The (116) surface of Be4As2S (P42/nmc) was studied in r2SCAN+rVV10, where its surface energy per unit area equals 0.76 J/m^2.
The (310) face of UOs3B (Pm-3m, No. 221) was studied in PBEsol, where its surface energy per unit area equals 2.40 J/m^2.